First-principles data

Crystal & Symmetry & Theory & Remark & Result \\
\hline
half-Heusler MgCuBi & - & r2SCAN + SOC & The undoped crystal's own electrons and holes change the coefficient by 10 μV/K or more up to 10²¹ per cm³ at 300 K, up to 10²¹ at 600 K and up to 10²¹ at 900 K, and the second set's often at heavier doping and lower temperature too. Those values, of which some even have their sign reversed, hang on the overlap, and on giving electrons and holes the same relaxation time. r2SCAN can close a real gap. HSE06 gives these bands no gap & S$_{undoped}$(300 K) -3 μV K⁻¹; S$_{undoped}$(600 K) -7 μV K⁻¹; S$_{undoped}$(900 K) -10 μV K⁻¹ \\
InSbS & Cm & HSE06 + SOC & - & thermoelectric power of the undoped crystal along its lowest-resistivity direction at 600 K -633 μV K⁻¹; thermoelectric power of the undoped crystal along its lowest-resistivity direction at 900 K -418 μV K⁻¹; zero-doping Seebeck coefficient at 600 K in the second most conductive principal direction -43 μV K⁻¹; zero-doping Seebeck coefficient at 900 K in the second most conductive principal direction -37 μV K⁻¹; 600 K undoped thermopower along the axis of third-highest σ -428 μV K⁻¹; 900 K undoped thermopower along the axis of third-highest σ -312 μV K⁻¹ \\